| compound | space group | case | functional | strain energy at 1.4% shear strain [meV per atom] | strain energy at 3.5% shear strain [meV per atom] | strain energy at 7% shear strain [meV per atom] | strain energy at 10.5% shear strain [meV per atom] | strain energy at 12.2% shear strain [meV per atom] | strain energy at 14% shear strain [meV per atom] |
|---|---|---|---|---|---|---|---|---|---|
| rhombohedral lithium tantalate (LiTaO$_3$) | R3c | LiNbO$_3$-type, (01$\bar{1}$2)[01$\bar{1}$$\bar{1}$] shear, other stress components relaxed | r2SCAN | 0.5 | 3.3 | 13.2 | 29.4 | 39.7 | 51.2 |